Calculated properties

At the r2SCAN+rVV10 level, LiZnAuSn (#216) (remark: doubtful: it includes the strain energy of another functional's geometry) shows a heat of formation of -0.2 eV atom⁻¹.
According to r2SCAN meta-GGA, SnCdO2 (#99) (remark: doubtful: it includes the strain energy of another functional's geometry) has a heat of formation of -1.1 eV atom⁻¹.